Calculated properties

MoP3S2 [R-3m] / r²SCAN+rVV10 / heat of formation: -0.46 eV atom⁻¹